Within PBEsol ΔSCF on r2SCAN+rVV10 geometries, a surface Ta atom (bonded to 5 N, and to N of the adsorbate; 0.4 Å below the adsorbate-free surface's top heavy atom; one of 2 alike) beside intact adsorbed W(NtBu)2(NMe2)2 on clean (100) facet of the cubic polymorph of TaN (distorted structure) (surface coverage 0.65 nm⁻²) (remark: its lab check passed, but had no case like this; the thin slab distorts; the surface is metastable, as it has a lower form; the slab is probably too thin, so it may be 0.4 eV off; at best metastable, as a reacted form is lower; a bond of the surface opens) is found to have a tantalum 4f7/2 core-electron binding energy shift (ΔCEBE) from the same level in the substrate of -0.21 eV.